PET-MAD-S 1.6 (machine-learned potential) run on Au (R-3m), (0001) surface, 14.3 Å film finished: surface formation energy = 0.76 J/m² [lab value: Au (Fm-3m): mean surface energy 1.4 J/m² (solid-vapor)]
r2SCAN run on tetragonal TaZr4N4 (I4/m) finished: unit-cell edge length a = 7.086 angstrom, lattice parameter c = 4.638 angstrom
r2SCAN run on TmAl3B4O12 (R32) (remark: doubtful: the cell isn't fully relaxed) finished: largest atomic spin magnetic moment = 1.909 μB
PBEsol run on BaMn3As3 (P63/m) finished: near-Fermi-level density of states (DOS, window half-width ≈ 0.4 eV) = 0.776 states/eV per atom, DOS spin polarization near EF = 31.76 %, largest atomic spin magnetic moment = 0.453 μB
r²SCAN+D3(BJ)-ATM run on Al3B5N5P3 (Cm) finished: calculated minimum direct energy gap = 2.290 eV
PBEsol run on monoclinic Zn3NiY (P2_1/m) finished: shortest nearest-neighbor distance = 2.369 angstrom
PET-OMat-S (machine-learned potential) run on Pt2Ni5Ga2 (C2/m) finished: isotropic shear modulus μ (Hill approximation) = 51.13 GPa, Young's modulus E in the Hill approximation = 140.6 GPa, isotropic Poisson ratio (VRH) = 0.375, polycrystalline longitudinal elastic wave velocity vl = 4.610 km/s, transverse acoustic velocity vT in polycrystalline form = 2.059 km/s, elastic-constant Debye temperature TD = 297.3 K
r2SCAN run on rhombohedral NiF3 (nickel(III) fluoride) (R-3), (11-20)-oriented surface, 9.6-Å-thick slab finished: net magnetic moment μ = 0.25 Bohr magnetons per atom
MS0 run on Rh2Al2Ge (P-3m1) finished: calculated band gap Eg = 0.00 eV
r²SCAN+rVV10 run on SrCoSi (P4/nmm), (100) surface, 3.9 Å film finished: near-Fermi-level density of states (DOS, window half-width ≈ 0.2 eV) = 0.708 states/eV per atom
LDA run on Fe3Ni (Fm-3m) finished: cell volume per atom = 10.6 Å³/atom
rVV10 run on monoclinic AsP (P2/m) finished: average spacing between neighboring layers = 3.784 angstrom
r2SCAN run on Sn2Si5 (P1) finished: unit-cell edge length a = 4.048 angstrom, unit-cell parameter b = 9.116 angstrom, lattice parameter c = 10.00 angstrom
PET-MAD-S 1.6+D3(BJ) (machine-learned potential) run on monoclinic ordered LaGaTeSe0.5S0.5 (Pm) finished: isotropic shear modulus μ (Hill approximation) = 26.14 GPa, Young's modulus E in the Hill approximation = 66.64 GPa, maximum zone-centre phonon frequency ω_max of the modelled cell = 209.2 1/cm, formation energy referenced to the Pm phases of LaGaTeSe and LaGaTeS = 2.067 meV per atom, isotropic Poisson ratio (VRH) = 0.275, polycrystalline longitudinal elastic wave velocity vl = 3.725 km/s
rVV10 run on trigonal VMo2WS8 (P3m1), W_Mo^{0} (site 1 of 2), cell size N_atoms = 36 finished: near-Fermi-level density of states (DOS, window half-width ≈ 0.4 eV) = 0.149 states/eV per atom, DOS spin polarization near EF = -32.55 %, net spin magnetic moment per cell = 2.512 μB, largest atomic spin magnetic moment = 0.764 μB
PET-OMat-S (machine-learned potential) run on tetragonal AlMn2Si (P4/mmm), (1 1 0)-oriented surface, 4.1-Å-thick slab finished: surface formation energy = 1.47 J/m²
BEEF-vdW run on Mg2YAu (Cmcm), (100) surface, 10.9 Å film (remark: doubtful: it includes the strain energy of another functional's geometry) finished: surface formation energy = 1.05 J/m²
HSE06 run on ScFe6Ga6 (C2/m), Al substituting for Ga (site 2 of 3), 1 in 12 finished: near-Fermi-level density of states (DOS, window half-width ≈ 0.4 eV) = 0.353 states/eV per atom, DOS spin polarization near EF = -17.29 %, net spin magnetic moment per cell = 30.35 μB, largest atomic spin magnetic moment = 2.904 μB
MACE-MPA-0 (machine-learned potential) run on hexagonal In3Au2PtY3 (P-62m) finished: E_form = -0.85 eV/atom
r2SCAN run on TaPd2 (Immm), Mn substituting for Pd, 1 in 18 finished: unit-cell edge length a = 2.849 angstrom, unit-cell parameter b = 3.876 angstrom, lattice parameter c = 8.445 angstrom, average distance from the impurity site to the 12 nearest atoms = 2.797 angstrom, per-atom volume change ΔV/V0 = 0.056 %
r2SCAN run on K2Na2SeTe (P4mm) finished: unit-cell edge length a = 4.889 angstrom, lattice parameter c = 8.005 angstrom
r²SCAN+D3(BJ)-ATM run on WIr5Al4 (P4/mmm), (110) surface, 4.1 Å film finished: near-Fermi-level density of states (DOS, window half-width ≈ 0.2 eV) = 0.761 states/eV per atom
PBEsol run on tetragonal Rh5FeMg4 (P4/mmm), (1 0 1)-oriented surface, 12.0-Å-thick slab (remark: doubtful) finished: net magnetic moment μ = 0.42 Bohr magnetons per atom
PBEsol run on trigonal Cs3ClBr2 (P-3m1), Br_Cl^{0}, 24-site supercell, all Δμ = 0 relative to the elemental phases finished: ΔEf = 0.26 eV
r2SCAN run on Sc5GaTe4 (I4/m), neutral Te vacancy, 30-atom cell finished: average displacement of first-nearest-neighbor atoms away from the defect site = -0.055 angstrom, largest atomic shift in the host crystal = 0.099 angstrom
GW (G0W0 from r²SCAN) run on monoclinic ordered CsNa0.5Li1.5As (Pm), Na_As^{0} (next to 4 Li and 2 Na), cell size N_atoms = 32 (remark: doubtful) finished: calculated largest energy gap near the Fermi level = 0.607 eV, calculated energy separation between the highest filled and lowest empty states = 0.607 eV
PBEsol run on ordered YPt2In0.5Al0.5, thin (10-10)-oriented layer, slab thickness of about 8 Å finished: work function Φ = 3.93 eV
r2SCAN run on tetragonal Cu2LuSi2 (I4/mmm), Cu_Si^{0}, 25-site supercell, all Δμ = 0 relative to the elemental phases finished: ΔEf = 1.06 eV
r²SCAN+SOC run on rhombohedral GaZn8Au6 (R-3), (10-11)-oriented surface, 11.9-Å-thick slab (remark: doubtful: the cells may differ in a second way, such as a distortion that only some of them made, so their differences needn't come from the stated change) finished: surface formation energy = 0.99 J/m²
HSE06 run on tetragonal SnAlTi2 (P4/mmm), Al_Sn^{0}, 32-site supercell, all Δμ = 0 relative to the elemental phases (remark: doubtful: it includes the strain energy of another functional's geometry) finished: ΔEf = -0.33 eV
r2SCAN run on tetragonal ZnAuSrSi2 (I-4m2), V_Au^{0}, cell size N_atoms = 25 finished: average displacement of first-nearest-neighbor atoms away from the defect site = 0.050 angstrom, largest atomic shift in the host crystal = 0.110 angstrom
PBEsol run on rhombohedral Mo4V (R-3m), (0001)-oriented surface, 13.4-Å-thick slab finished: near-Fermi-level density of states (DOS, window half-width ≈ 0.2 eV) = 0.866 states/eV per atom